With PBEsol, we obtain for La₂MgO₂ (I4/mmm, no. 139) a formation energy of -2.29 eV/atom.